crystal & space group & case & functional & result \\
\hline
monoclinic Ir2 Ni1 Se4 & C2/m & under uniaxial strain of -2.4% in the [001] direction & DFT (r2SCAN) & maximum distance from Ir to its first-shell neighbors 2.808 angstrom \\
IrNi5 & C2/m & -1.6% uniaxial strain along [001] & DFT (PBEsol) & maximum distance from Ir to its first-shell neighbors 2.513 angstrom; average Poisson strain 0.473 % \\
monoclinic Co3 Ir3 Mo2 & Pm & under uniaxial strain of +0.5% in the [100] direction & DFT (r2SCAN) & maximum distance from Ir to its first-shell neighbors 2.780 angstrom; average Poisson strain -0.131 % \\
monoclinic Ir8 Ni3 & C2/m & at 7.5 gigapascals & DFT (r2SCAN) & maximum distance from Ir to its first-shell neighbors 2.704 angstrom; relative change in volume ΔV/V_0 -2.095 % \\